LaLuTe6 in Amm2, orthorhombic, +2.4% uniaxial strain along [100], other dimensions held
functional: vdW-DF-C09
density of states within about 0.2 eV of the Fermi level: 0.280 states/eV per atom